Calculated properties

| crystal | space group | theory | result |
|---|---|---|---|
| WPd5Pt3 | Imm2, orthorhombic | DFT-r2SCAN | mean distance from Pd to its 12 nearest neighbours 2.780 Å |
| Mn4Fe2Pt2PdNi | I4mm | DFT-PBEsol | volume 12.9 Å³/atom |